Computed values

compound  case  functional  Ge-N distance at the transition state (a bond that the reaction forms) [Å]  Ge-H distance at the transition state (a bond that the reaction forms) [Å]  nitrogen–hydrogen separation in the transition state for the bond that breaks [Å]  TS bond distance of the Ge–Ge bond cleaved in the reaction [Å]  lower limit on the imaginary-mode frequency ν_i at the saddle point [cm^-1]
Ge(100)-(2×1), with one H on each dimer atom  etch step (*Ge)2(*GeH)GeH + NH3(g) → (*Ge)(*GeH)GeH(NH2) + *GeH (NH3 breaking the Ge-Ge back bond), 1.28 nm² cell  r²SCAN+rVV10  1.91  1.70  1.45  3.61  789